cadmium(II) iodide (CdI2), 2D form, parallel-stacked bilayer with I directly above non-interfacial I
functional: PBE+D3(BJ)
lattice constant a: 4.241 Å
mean distance to the nearest neighbour: 3.003 Å
height between the outermost atoms: 10.34 Å
spacing of the two layers' centres: 6.862 Å

B1 caesium bromide
functional: PBEsol
density: 3.789 g/cm³
mean distance to the nearest neighbour: 3.599 Å
lattice constant a: 7.199 Å
mean distance from Br to its 6 nearest neighbours: 3.599 Å
measured: a = 7.23 Å (β, rock-salt); CsBr (cubic, Pm-3m): density = 4.44 g/cm³

K2SeBr3Cl3 (space group R3m, #160), superlattice, 1/1 stacking
functional: SCAN
remark: doubtful: it includes the strain energy of another functional's geometry
formation energy: -1.22 eV per atom

ordered W0.5Mo0.5Se0.5S0.5Te (space group P3m1, #156), superlattice, 2/2 stacking
functional: SCAN
calculated band gap: 0.35 eV

ordered Zn0.25Cd0.25Hg0.5S (space group Pm, #6), superlattice, 1/1 stacking
functional: GLLB-SC
mean electron effective mass: 0.11 electron masses

Ru2LaKO6 (space group P4/mmm, #123)
functional: MS2
calculated band gap: 0.00 eV

GaAlHgS4 (space group P2, #3), superlattice, 2/2 stacking
functional: MACE-MPA-0 (machine-learned potential)
bulk modulus: 40 GPa

Sc2TaNbRu4 (space group P4/mmm), 1 + 1 superlattice
functional: SevenNet-l3i5 (machine-learned potential)
volume: 16.2 Å³ per atom

Al2TeSe, sheet
functional: PBEsol+D3(BJ)
remark: doubtful
electron affinity: 3.75 eV

Na2Ag2TeSe (space group P4/nmm), 2 + 2 superlattice
functional: MS2
mean electron effective mass: 0.09 electron masses

Cu2NiIr (space group P3m1, #156)
functional: PBEsol
density of states within about 0.4 eV of the Fermi level: 0.991 states/eV per atom
spin polarisation near the Fermi level: -22.14 %
largest spin moment on one atom: 0.611 μB

InAl3As2P2 (space group Amm2), 1 + 1 superlattice
functional: r2SCAN
mean electron effective mass: 0.31 electron masses